When RbZn2BO3Cl2 (R32) is calculated with G0W0+BSE, the exciton binding energy (lowest direct state) is 1.106 eV, the energy of the lowest optically active exciton is 5.802 eV and the BSE refractive index at 589 nm is 1.610.